First-principles data

| Formula | Case | Method | Remark | Result |
|---|---|---|---|---|
| decomposition of adsorbed Rh(cyclo[C(CH2)CHCHCHCH])(1,3-cyclohexadiene) to adsorbed Rh(1,3-cyclohexadiene) and adsorbed cyclo[C(CH2)CHCHCHCH] on the (100) surface of rhodium | chd: 1,3-cyclohexadiene | rev-vdW-DF2 | this method missed its lab check; an adsorbate's ring lies on the surface, and has nearly left its metal | activation energy from the adsorbed reactant 0.19 eV |
| the reaction (CH3)2NNH2* → N(CH3)2* + NH2* on Mo(110) precovered with 1.1 PhMe per nm² | 1.75 nm² cell | rev-vdW-DF2 | this method missed its lab check on clean surfaces' barriers | activation energy from the adsorbed reactant 0.31 eV |
| surface reaction (CH3)2NNH2* → N(CH3)2* + NH2* on Ir(111) precovered with 1.9 (Cp)/nm² | slab cell with a surface area of 1.61 nm² | rev-vdW-DF2 | this method missed its lab check on clean surfaces' barriers; the layer has a lower arrangement that the search missed | activation energy from the adsorbed reactant 0.23 eV |
| N2H4* → NH2NH* + H* on Ru(10-15) precovered with 8.9 O/nm² | slab cell with a surface area of 1.35 nm² | RPBE//rev-vdW-DF2 | the layer rearranges into a higher form than its reference, and a lower one may exist; the search may have missed a lower arrangement of the layer | activation energy from the adsorbed reactant 1.45 eV; reverse activation energy relative to the separately adsorbed products 0.80 eV; transition-state destabilization relative to the clean surface, both energies referenced to the gas (positive = less stable) 0.70 eV |